Within r2SCAN+rVV10, a surface O atom (bonded to Ti; accepting an H bond from N, accepting 2 H bonds from O; 0.2 Å below the adsorbate-free surface's top heavy atom) beside reacted BuNH2 (turned into C4H12N (with H from the slab, with no bond to the surface)) on surface-hydroxylated anatase TiO2(001) (4.7 OH_t/nm²) (coverage 0.78 per nm²) (remark: the real surface's full reconstruction is left out; other products may be lower) is found to have a bond length O-Ti of 1.72 Å, a shortest hydrogen-bond length from H to its acceptor (accepted from O) of 1.55 Å and a hydrogen-bond length from H to its acceptor (accepted from N) of 1.61 Å.
interstitial Cl in amorphous In-Ga-Zn oxide (In:Ga:Zn = 5:1:6) (at a site where it rests at charge -1 as a chloride ion, with Cl bonded to Zn at 2.44 Å, Zn at 2.49 Å, In at 2.63 Å, In at 2.68 Å, Fermi level at the conduction band minimum, against ½Cl2) was studied in HSE06 (remark: a learned potential made the glass; not checked against measurements; one site in one model), where its formation energy (charge -1) equals 0.35 eV.
Within DD-r2SCAN, the v_O–v_Hf complex in ferroelectric orthorhombic HfO2 (in its lowest form at each charge) (remark: the supercell may bias an open shell's anisotropy; a doubtful electronic state; not checked against measurements) is found to have a lowest principal value of the elastic dipole (positive if it expands the crystal) (charge -3, Fermi level at the valence band top) of 2.9 eV, a middle principal value of the elastic dipole (positive if it expands the crystal) (charge -3, Fermi level at the valence band top) of 13.5 eV and a highest principal value of the elastic dipole (positive if it expands the crystal) (charge -3, Fermi level at the valence band top) of 15.0 eV.
a perfect crystal of bcc Mo (pulled normal to (112) at 0 K with the lateral lattice held and no shear, in its smallest cell, which allows no slip, tension positive) was studied in r2SCAN, where its normal stress (at 18% strain) equals 38.9 GPa, its normal stress (at 21% strain) equals 40.9 GPa, its normal stress (at 24% strain) equals 42.4 GPa, its normal stress (at 27% strain) equals 43.3 GPa, its normal stress (at 30% strain) equals 44.0 GPa and its normal stress (at 33% strain) equals 44.2 GPa.
Within PBEsol, the perovskite polymorph of BaZrO3 ((001) film at -1% biaxial strain, space group I4/mcm) (remark: not checked against measurements) is found to have a strain energy relative to the stress-free cell of 9.8 meV per formula unit and a mean in-plane stress (positive if tensile) of -2.6 GPa.
Within r2SCAN, 4H-SiC (P63mc) with N on 2.78% of the Si sites (1.3×10²¹ cm⁻³) (periodic array of neutral dopants, site beside 4 C (quasi-cubic), at the undoped r2SCAN lattice, third-lowest competing form, site symmetry 3m) (remark: not checked against measurements) is found to have an energy relative to the preferred form with site symmetry m of 0.38 eV, a mean nearest-neighbor distance of N of 1.777 Å, a shortest nearest-neighbor distance of N of 1.686 Å, a longest nearest-neighbor distance of N of 1.807 Å, a displacement of N from the lattice site of 0.04 Å and a magnetic moment per dopant of 0.53 μB.
CH2C(C)C(CH2)CH2 adsorbed on the Ru (10-15) facet was studied in r2SCAN+rVV10//rev-vdW-DF2 (remark: the same calculation in rev-vdW-DF2 missed its lab check), where its formation energy (against CH4(g) and H2(g)) equals 4.55 eV.
Within DD-PBE0, F on O's site in amorphous InGaZnO4 of low density (5.24 g/cm³) (at an O site originally bonded to Ga at 1.82 Å, In at 2.15 Å, In at 2.19 Å) (remark: a learned potential made the glass; not checked against measurements; one site in one model; includes a lasting rearrangement of the glass) is found to have a transition level below conduction band (+1/-1) of -0.16 eV.
Within rev-vdW-DF2, the surface reaction CCHCHCCHC(ad) → CCHCHC(ad) + CHC(ad) on Si-terminated TiSi2(021) (C49 phase, axis order a < c < b) (remark: this method missed its lab check) is found to have an activation barrier from the adsorbed reactant of 1.13 eV.
An N atom (in H6HfN3; bonded to 2 H and Hf; accepting an H bond from N; one of 3 alike) of the adsorbed product of the step N-Hf(NH2)2(NEtMe)* + NH3 → N-Hf(NH2)3* + HNEtMe (earlier: Hf(NEtMe)4 binds at N-H and loses NEtMe as HNEtMe, then NH3 replaces the grafted group's NEtMe with NH2, releasing HNEtMe (twice)) on β-Si3N4 (0001) with surface densities of 6.0 nm⁻² for NH2 and 6.0 nm⁻² for NH (coverage 0.67 per nm²) was studied in r2SCAN+rVV10 (remark: the product may have lower forms), where its bond length N-H equals 1.01 Å, its bond length N-Hf equals 2.10 Å, its hydrogen-bond length from H to its acceptor (accepted from N) equals 2.02 Å and its height above the adsorbate-free surface's top heavy atom equals 2.2 Å.
Ti adatom on free-standing single-layer hexagonal BN with a four-atom vacancy (one N plus its three nearest neighbours) and 6 O-substituted rim atoms (where it lands) was studied in r2SCAN+rVV10 (remark: this method missed its lab check), where its distance from the sheet's mid-plane equals 0.29 Å.
antipolar orthorhombic (Pbca) HfO2 with Ca on 6.25% of the cation sites and compensating vacancies on 3.12% of the O sites (stress-free, one quasi-random Hf30Ca2O62 cell) was studied in r2SCAN+rVV10, where its volume per cation site equals 33.24 Å³.
Within LAK on r2SCAN geometries, an O atom (bonded to 4 In; 3.48 Å from the defect) at an O vacancy (charge +2; the missing O was bonded to 2 In and 2 Ga; nearest metals In at 2.2 Å, Ga at 2.4 Å, In at 2.5 Å, Ga at 2.6 Å and Ga at 3.4 Å) in amorphous oxide of In and Ga in the atomic ratio 3:1 (remark: such values missed their lab check; a learned potential made the glass; includes a lasting rearrangement of the glass) is found to have a quadrupole coupling C_Q of ¹⁷O of -1.77 MHz.
Within dielectric-dependent range-separated hybrid r2SCAN, an in-layer molybdenum interstitial in freestanding single-layer 2H-MoS2 biaxially stretched by 2% (remark: a charge is only barely stable; such values missed their lab check) is found to have a transition level above valence band (0/-1) of 2.22 eV, a transition level below conduction band (0/-1) of 0.02 eV and a transition level relative to the vacuum level (0/-1) of -4.29 eV.
Within rev-vdW-DF2//r2SCAN+rVV10, the reaction O-SiMe2(NMe2)* + O3 → O-SiMe(NMe2)(CH2-OOOH)* (oxidant's insertion; following O-H* + SiMe2(NMe2)2 → O-SiMe2(NMe2)* + HNMe2; the grafted Si is bonded to one O of the surface) on α-cristobalite SiO2(101) surface with a single-silanol density of 4.9 nm⁻² (1.63 nm² cell) (remark: not checked against measurements) is found to have a reaction energy (from the separated reactants to the product) of -1.47 eV and a reaction energy (from the separated reactants to the product, at the best site found) of -1.81 eV.
Within optB88-vdW//rev-vdW-DF2, the reaction cyclo[CH2CH2CH2CH2CH]* → cyclo[CH2CH2CH2CHCH]* + H* on Rh(111) (remark: the same calculation in rev-vdW-DF2 missed its lab check; the saddle is mainly another motion than the bond's breaking) is found to have an activation barrier from the adsorbed reactant of 0.28 eV.
Within PBEsol ΔSCF on HSE06 geometries, the mean line of the regular O atoms inside the amorphous SiO2 on the channel's upper face in a stack of Al-incorporated HfO2/SiO2 on Si(001) (remark: one small model of the interface) is found to have a core-level O 1s binding energy (from the valence band maximum of Si, calibrated to one measured line) of 532.38 eV.
Within HSE06, Sb_Zr in monoclinic ZrO2 (P2_1/c) (charge +1) is found to have a distance from Sb to O (the nearest O) of 1.95 Å, a stretching force constant between Sb and O (the nearest O) of 12.8 eV/Å², a distance from Sb to O (the 2nd nearest O) of 1.98 Å, a stretching force constant between Sb and O (the 2nd nearest O) of 10.8 eV/Å², a distance from Sb to O (the 3rd to 4th nearest O) of 2.01 Å and a stretching force constant between Sb and O (the 3rd to 4th nearest O) of 8.7 eV/Å².
Within ωB97X-D3(BJ), gaseous GaF3(OMe2)⁻ (doublet, in loosely held pieces, anion of: (dimethyl ether)trifluorogallium) is found to have a zero-point energy of 2.350 eV.
Within r2SCAN, Pt on Al's site at the antiphase boundary on (110) in NiAl (Pm-3m) (with a shift of 1/2[1-11], after sliding sideways from the ideal structure) (remark: not checked against measurements; the reference site may not be converged) is found to have a segregation energy (on the site nearest the fault plane, negative if bound) of -0.345 eV.
a parallel-plate capacitor of wurtzite-type AlN(0001) with both Au(111) plates grounded (8 cation planes thick, fcc Au strained to fit the film, abrupt single-domain model) was studied in RPBE on r2SCAN+rVV10 geometries (remark: the same calculation in r2SCAN+rVV10 missed its lab check; the electrode is strained by up to 6.6%; includes any change in the interface's bonding), where its change in the electron barrier on polarization switching (pointing away from the electrode minus toward it) equals 1.06 eV.
Within r2SCAN, the bound N–vacancy pair, with the vacancy on the Ru site, in Al3Ru2 (I4/mmm) (N next to 5 Al) (remark: rough, from a coarse k-mesh) is found to have a relaxation volume of 1.3 Å³.
As_i in alpha-Al2O3 (charge +3, no free-carrier scattering, 1e20 defects/cm³, averaged over directions) was studied in r2SCAN + T-matrix and Boltzmann transport (remark: this method missed its lab check on dopants that give free carriers; the defect's scattering is probably a little low), where its lattice thermal conductivity at 300 K (free paths limited by boundaries to 20 nm) equals 9.23 W/(m K), its lattice thermal conductivity at 300 K (free paths limited by boundaries to 100 nm) equals 13.9 W/(m K) and its lattice thermal conductivity at 300 K (free paths limited by boundaries to 1000 nm) equals 20.7 W/(m K).
Within transition-state theory on optB88-vdW//r2SCAN+rVV10, ethanol adsorbed on bare (110) face of tungsten (1.13 nm² cell, gas at 10 Pa) (remark: not checked against measurements) is found to have a log10 of the equilibrium fractional coverage by the intact molecule, ignoring reactions (250 °C) of -3.2.